First-principles data

Q: What does LC-ωPBE-D3(BJ)/SMD//B3LYP-D4 give for the wet chemical oxidation of the Ge-Si bond in SiGe (cluster model Ge(SiH₃)(OH)₂-SiH₃) by HO₂⁻ in water (2 extra explicit H2O, [etchant] = 1 M, multistep oxidation pathway) (remark: this method missed its lab check; the change with temperature is unreliable; another path, with a much lower barrier, may be taken instead; ωB97M-V's barriers for Ge and SiGe are far above those from measured etch rates)?
A: The log10(k_Eyring/s⁻¹) per bond at 80 °C with 1 mol/L etchant is 2.0.